Computed values

## H2* + I* → HI* + H* on Si-terminated HfSi(210) (axes b < c < a)
rev-vdW-DF2 results
H–H separation in the transition state of the bond undergoing scission: 1.67 angstrom
dTS(H-I), forming bond: 1.70 angstrom
rigid-slab imaginary frequency at the first-order saddle point, given as a positive number: 50 cm^-1
q_ads(TS), net Bader charge: -0.56 e
E_ZPE(TS) − E_ZPE(IS): -0.11 eV

## reaction H2* + Cl* → HCl* + H* on Si-terminated CoSi2(111) precovered with 9.9 Cl per nm², surface cell area 1.12 nm²
rev-vdW-DF2 results
remark: the layer has a lower arrangement that the search missed; the barrier may be too high, as the path starts above the reactants' lowest state; may include a further rebuilding of the surface
H–H separation in the transition state of the bond undergoing scission: 0.80 angstrom
dTS(H-Cl), forming bond: 2.04 angstrom
rigid-slab imaginary frequency at the first-order saddle point, given as a positive number: 51 cm^-1
q_ads(TS), net Bader charge: -0.51 e
E_ZPE(TS) − E_ZPE(IS): 0.08 eV